{"formula": "Ag1 O3 Ra2", "sg": "Immm, orthorhombic", "xc": "r2SCAN", "mean Bader charge (Ag) [e]": 0.71, "mean Bader charge (Ra) [e]": 1.56, "mean Bader charge (O) [e]": -1.28}
{"formula": "Br4 Mg1 Ni1", "sg": "R-3m, rhombohedral", "xc": "r2SCAN+U+rVV10", "mean Bader charge (Mg) [e]": 1.71, "mean Bader charge (Ni) [e]": 1.02, "mean Bader charge (Br) [e]": -0.68}
{"formula": "TiVAl", "sg": "P63/mmc", "xc": "r2SCAN", "mean Bader charge (Ti) [e]": 0.89, "mean Bader charge (V) [e]": -0.27, "mean Bader charge (Al) [e]": -0.62}
{"formula": "Fe4 Mg1 Ni1 O8", "sg": "C2/m, monoclinic", "xc": "r2SCAN+U", "mean Bader charge (Mg) [e]": 1.75, "mean Bader charge (Ni) [e]": 1.32, "mean Bader charge (Fe) [e]": 1.87, "mean Bader charge (O) [e]": -1.32}
{"formula": "C16H10CdN4O4S2", "sg": "P-1, triclinic", "xc": "r2SCAN+rVV10", "mean Bader charge (Cd) [e]": 1.37, "mean Bader charge (C) [e]": 0.38, "mean Bader charge (O) [e]": -1.26, "mean Bader charge (N) [e]": -1.31, "mean Bader charge (H) [e]": 0.24, "mean Bader charge (S) [e]": 0.22}
{"formula": "cubic potassium hexachlorotellurate", "xc": "r2SCAN+rVV10", "mean Bader charge (K) [e]": 0.90, "mean Bader charge (Te) [e]": 1.83, "mean Bader charge (Cl) [e]": -0.60}
{"formula": "Ba1 Ca3 Cs4 F12", "sg": "Im-3m, cubic", "xc": "r2SCAN", "mean Bader charge (Cs) [e]": 0.91, "mean Bader charge (Ba) [e]": 1.68, "mean Bader charge (Ca) [e]": 1.67, "mean Bader charge (F) [e]": -0.86}
{"formula": "Ag2 Br6 Cu1 Pb1", "sg": "P1, triclinic", "xc": "r2SCAN+U+rVV10", "mean Bader charge (Ag) [e]": 0.55, "mean Bader charge (Pb) [e]": 1.19, "mean Bader charge (Cu) [e]": 0.76, "mean Bader charge (Br) [e]": -0.51}
{"formula": "Mg2Rh2Ge3", "sg": "C2/m", "xc": "r2SCAN", "mean Bader charge (Mg) [e]": 1.60, "mean Bader charge (Rh) [e]": -1.37, "mean Bader charge (Ge) [e]": -0.15}
{"formula": "Bi3AsTe3S3", "sg": "R3m", "xc": "r2SCAN+rVV10", "mean Bader charge (Bi) [e]": 1.07, "mean Bader charge (As) [e]": 0.42, "mean Bader charge (Te) [e]": -0.30, "mean Bader charge (S) [e]": -0.90}
{"formula": "CaSnIrO6", "sg": "P-31c", "xc": "r2SCAN", "mean Bader charge (Ca) [e]": 1.67, "mean Bader charge (Sn) [e]": 2.54, "mean Bader charge (Ir) [e]": 2.29, "mean Bader charge (O) [e]": -1.08}
{"formula": "Ca3 Ni2 Zn3", "sg": "Pnma, orthorhombic", "xc": "r2SCAN", "mean Bader charge (Ca) [e]": 1.32, "mean Bader charge (Ni) [e]": -0.99, "mean Bader charge (Zn) [e]": -0.66}